1. HfMo2NbN4 in Pmm2: OFR2 (remark: doubtful: it includes the strain energy of another functional's geometry) ΔHf -1.1 eV per atom
2. WSTe in P-3m1, +1.6% biaxial strain in the (0001) plane: r2SCAN+D3(BJ) strain-induced change in total energy 7.228 meV/atom, mean in-plane stress σ∥ (positive = tensile) 3.349 GPa
3. Hg1 Se2 Te2 Zn3 in R3m, +2% strain applied along the [1-100] axis: CAM-B3LYP+SOC calculated Eg 2.4 eV
4. Ag1 Au4 In3 Sr4 in P1: r2SCAN polycrystalline P-wave velocity 2.943 km s⁻¹, transverse sound velocity vt of the polycrystalline aggregate 1.365 km s⁻¹, θD from elastic constants 153.7 K
5. B2Al4P5As in P3m1, +1.5% biaxial strain in the (0001) plane, other dimensions held: PBEsol lowest ω_opt(Γ) (< 0 if imaginary) 57.54 cm^-1
6. In1 Rh1 Zn2 in I-4m2: LDA ΔHf -0.3 eV per atom
7. Ni1 Pd1 Pt2 in P4/mmm: r2SCAN-L magnetization M 0.5 μ_B/atom
8. Ag2 Cd1 Se3 Si1 Te1 in Cm, under biaxial strain of +3% in the (100) plane, other dimensions fixed: PET-OMAD-S (machine-learned potential) strain-induced change in total energy 15.81 meV/atom, mean in-plane stress σ∥ (positive = tensile) 3.024 GPa
9. Be6S5O in P31m, +1.6% biaxial strain in the (0001) plane, other dimensions held: PET-MAD-S 1.6 (machine-learned potential) strain-induced change in total energy 5.692 meV/atom, mean in-plane stress σ∥ (positive = tensile) 4.220 GPa
10. La2Rh3Ni in R-3m: optB86b-vdW electronic density of states near the Fermi level (within about 0.2 eV) 0.578 states/eV per atom
11. Ge1 Mg4 Mn4 Si1 Sn2 in Imm2: SCAN (remark: doubtful: it includes the strain energy of another functional's geometry) ΔHf -0.2 eV per atom
12. Ga1 O2 S1 Y1 in P4mm: HSE06 electron band mass 0.27 m0
13. Ni1 Pd2 Sc3 in P4/mmm, -2% strain applied along the [110] axis: r2SCAN (remark: doubtful) strain-induced change in total energy 2.226 meV/atom
14. Ti2IrB2 in P4/mbm: PBEsol bulk modulus 264 GPa
15. Cu1 K1 O2 Rb4 Se1 in P4/mmm: vdW-DF3-opt1 (remark: doubtful) orientationally averaged effective hole mass (harmonic average) 2.389 m0
16. Br2 Ca1 Cl4 Cs1 In1 in C2: PET-OMat-S (machine-learned potential) ΔHf -1.9 eV per atom